First-principles data

HSE06 on r2SCAN geometries run on boron nitride, N primary knock-on atom (PKA), hexagonal BN structure, atom with 3 B neighbours, 192 atoms at 0 K, lattice from r2SCAN+rVV10, recoil direction [0.16 -1 0.84 0.47] (60° from a bond), passing 1.0 Å from the N atom 4.2 Å along the path, one run with a 24.8 eV recoil (remark: not checked against measurements) finished: E_stored (relaxed defect configuration) = 11.11 eV
r²SCAN run on gallium antimonide [#216], Sb primary knock-on atom (PKA), 4-fold coordinated by Ga, 144 atoms in the cell, 0 K, knock-on direction ≈3° from [-1-1-1] and 3° from an outward bond vector, Ga atom 2.6 Å ahead and 0.1 Å off that line, one run with recoil energy 8.29 eV (remark: not checked against measurements) finished: E_stored (relaxed defect configuration) = 4.07 eV